Calculated properties

Formula	Case	Functional	Remark	Log10 of the reaction probability per collision from the gas (300 °C, if the layer doesn't block it)
the reaction Ru(C2H5)Cp(CO)2* → Ru(CH3CH)Cp(CO)2* + H* on Ru(0001) precovered with 3.1 C2H5 per nm²	1.59 nm² cell	harmonic transition-state theory on rev-vdW-DF2	this method missed its lab check on clean surfaces' barriers; the barrier may be too high, as the path starts above the reactants' lowest state; any barrier to entering the layer is left out; may be too fast, as any rise to the separated fragments isn't counted	0.0